| Compound | Symmetry | Functional | Remark | ΔH$_{mix}$ relative to OsAl (Pm$\bar{3}$m) and NiAl (Pm$\bar{3}$m) [meV atom⁻¹] |
|---|---|---|---|---|
| NiOsAl2 | P4/mmm | WC | doubtful: it includes the strain energy of another functional's geometry | -46.17 |